In3AlAs2Sb2 (P3m1) by r2SCAN+D3(BJ) (remark: doubtful: it includes the strain energy of another functional's geometry) => enthalpy of formation -0.27 eV per atom
K2N2Cl (C2/m) by DFT (LDA) => mean density of states in a window of roughly ±0.2 eV centred on EF 0.481 states/eV per atom
Ru3Cd7 (Im-3m) by SevenNet-0 (machine-learned potential) => VRH shear modulus G 19.77 GPa, VRH-averaged elastic modulus E 54.09 GPa, elastic constant C11 113.2 GPa, elastic constant C12 45.86 GPa, elastic constant C44 13.63 GPa, Poisson's ratio (Voigt–Reuss–Hill average) 0.368
CoGe (P63/mmc), started as P63/mmc by MS-PBEl (remark: doubtful: it includes the strain energy of another functional's geometry) => energy per atom referenced to the C2/m structure 67.97 meV atom⁻¹
Al4GaN4As (I-4m2), +3% uniaxial strain along [001] by PET-MAD-S 1.6 (machine-learned potential) => strain energy per atom 5.280 meV atom⁻¹, uniaxial stress σ (positive in tension) 4.593 GPa
UCo4Sn (F-43m), +1.5% uniaxial strain along [111] by HISS => theoretical band gap 0.00 eV
C14H16N2Te6 (P-1), at 4 GPa by HISS => conduction-band effective mass 1.42 m_0
BaSrRhGe (R3m) by PET-OMat-S (machine-learned potential) => elastic constant C11 44.75 GPa, elastic constant C12 22.64 GPa, elastic constant C13 -0.09 GPa, elastic constant C33 -0.12 GPa, elastic constant C44 -0.02 GPa